Computed values

According to PBE+D3(BJ), Li₆NBr₃ in I4/m (started as Cm) (remark: doubtful: it includes the strain energy of another functional's geometry) has an energy relative to the I4/m structure of 0.020 meV/atom.
At the r2SCAN+rVV10 level, O3-NiO₂ (started as C2/m) (remark: doubtful: it includes the strain energy of another functional's geometry) shows an energy relative to the I4/m structure of -44.95 meV/atom.
At the MACE-MPA-0 (machine-learned potential) level, cubic PbZrO3 in Pm-3m (started as Pm-3m) shows an energy relative to the I4/m structure of 28.68 meV/atom.
At the PBEsol+D3(BJ) level, SnS2 in P42/mnm (remark: doubtful: it includes the strain energy of another functional's geometry) shows an energy relative to the I4/m structure of 56.23 meV/atom.
At the DFT (PBEsol) level, Sr₂CdWO₆ in Pmmn shows an energy relative to the I4/m structure of 55.47 meV/atom.
At the PET-OMat-S (machine-learned potential) level, rutile VO₂ (remark: doubtful: it relaxed to a cell whose proportions differ from the given one's by over 8%) shows an energy relative to the I4/m structure of -52.06 meV/atom.
At the DFT (r2SCAN) level, tetragonal PbTiO₃ in P4mm shows an energy relative to the I4/m structure of -5.24 meV/atom.
According to rigid-ion Morse (force field), Sr2ZrTiO6 in Fm-3m has an energy relative to the I4/m structure of 1.20 meV/atom.